First-principles data

At the LDA level, WMo3Te8 (space group Imm2) (remark: doubtful) shows a conduction-band effective mass of 0.45 mₑ.